r2SCAN meta-GGA predicts that the W-Cr-Fe compound WCrFe (Imma) has a compression modulus of 230 GPa.
r2SCAN meta-GGA predicts that Zr3TiCu2 (P4mm) has a compression modulus of 117 GPa.
r2SCAN meta-GGA gives the Ca-Rh-Ga compound CaRh2Ga9 (P6/mmm) a compression modulus of 84 GPa.
r2SCAN+U gives BiCrSbO6 (P4_2nm) a compression modulus of 183 GPa.
r2SCAN meta-GGA gives HfPN3 (C2/c) a compression modulus of 214 GPa.
r2SCAN+rVV10 predicts that fluorite-type barium dichloride has a compression modulus of 34 GPa. In the lab, BaCl2 (Pnma) shows a bulk modulus of 47.2 GPa.
r2SCAN meta-GGA gives V2Ru5Si (Pbam) a compression modulus of 289 GPa.
r2SCAN+rVV10 predicts that Li3TaS4 (P-43m) has a compression modulus of 12 GPa.
r2SCAN meta-GGA gives YPtCuGa2 (P4/nmm) a compression modulus of 120 GPa.
r2SCAN meta-GGA predicts that the Sc-Ni-Rh compound Sc3Ni8Rh (R3m) has a compression modulus of 167 GPa.
r2SCAN meta-GGA gives the Mg-Ir-Pd compound Mg8Ir2Pd (Immm) a compression modulus of 79 GPa.
r2SCAN+rVV10 predicts that SrGaAlTe4 (strontium gallium aluminum telluride) (P4/nbm) has a compression modulus of 29 GPa.